First-principles data

At the r²SCAN level, Cu4Sc3Si2Sn2 (Immm) shows a real dielectric function ε_1(633 nm) of 7.8 and an imaginary part of the dielectric function at 633 nm of 21.
According to r²SCAN, Pd3Se2 (C2/c) has a real dielectric function ε_1(633 nm) of -5.0 and an imaginary part of the dielectric function at 633 nm of 17.
According to r²SCAN, Y2CuZn5 (Cmcm) has a real dielectric function ε_1(633 nm) of -12 and an imaginary part of the dielectric function at 633 nm of 12.
According to r²SCAN, Ag4La2Mg3 (Cmce) has a real dielectric function ε_1(633 nm) of -14 and an imaginary part of the dielectric function at 633 nm of 15.